First-principles data

1. WTaGeSi₃ (P4mm): SevenNet-l3i5 (machine-learned potential) volume 15 Å³/atom